{"compound": "zinc-blende Ge₀.₅Si₀.₅", "method": "r²SCAN0", "theoretical band gap [eV]": 1.80, "experiment": "Ge0.5Si0.5 (alloy, amorphous): optical gap 1.43 eV (film, hydrogenated a-Si,Ge:H, about 50 at.% Ge, magnetron sputtered, Tauc plot)"}
{"compound": "Na₃MoO₄", "space_group": "Pmn2₁, #31", "method": "r²SCAN+U+rVV10", "theoretical band gap [eV]": 1.65}
{"compound": "orthorhombic As₂O₅", "method": "DFT (r2SCAN)", "theoretical band gap [eV]": 2.50}
{"compound": "forsterite (Mg2SiO4)", "space_group": "Pnma", "method": "hybrid DFT (HSE06)", "theoretical band gap [eV]": 6.75, "experiment": "optical gap 7.5 eV (forsterite, single crystal, onset of absorption, possibly excitonic, band gap may be higher, optical transmission)"}
{"compound": "Mg₂V₂O₇", "space_group": "C2/c, #15", "method": "DFT (r2SCAN)", "theoretical band gap [eV]": 3.51}
{"compound": "TlSeS", "space_group": "C2, #5", "method": "G0W0 with spin-orbit coupling", "theoretical band gap [eV]": 1.52}
{"compound": "Dy₃FeSi₂", "space_group": "Pnma, #62", "method": "DFT (r2SCAN)", "remark": "4f levels left out", "theoretical band gap [eV]": 0.00}
{"compound": "AlSI", "space_group": "Pca2₁, #29", "method": "hybrid DFT (HSE06)", "theoretical band gap [eV]": 4.04}
{"compound": "Cu₂MgSnTe₄", "space_group": "I-4, #82", "method": "r²SCAN+rVV10", "theoretical band gap [eV]": 0.20}
{"compound": "HfTi₂C₃", "space_group": "Immm, #71", "method": "DFT (r2SCAN)", "theoretical band gap [eV]": 0.00}
{"compound": "NaBaBS₃", "space_group": "C2/m, #12", "method": "G0W0 with spin-orbit coupling", "theoretical band gap [eV]": 4.09}
{"compound": "T2-MgAl2C2", "space_group": "P-3m1", "method": "hybrid DFT (HSE06)", "theoretical band gap [eV]": 2.50}